DFT results

Compound; Symmetry; Functional; Remark; Total energy per atom referenced to the wurtzite (B4) structure [meV per atom]
zinc-blende indium nitride; -; DFT-PBEsol; -; 10.42
gallium nitride (GaN); No. 194; DFT-PBEsol; doubtful: it includes the strain energy of another functional's geometry; 568.0
aluminum nitride (AlN); No. 225; PBE+D3; -; 131.4
rock-salt CdS; Fm-3m; DFT-PBEsol; doubtful: it includes the strain energy of another functional's geometry; 84.63
zinc-blende cadmium telluride; -; DFT (LDA); -; -2.41
B3 zinc oxide; -; LDA (VWN); doubtful: it includes the strain energy of another functional's geometry; 6.71
rock-salt boron nitride; -; DFT (LDA); doubtful: it includes the strain energy of another functional's geometry; 1697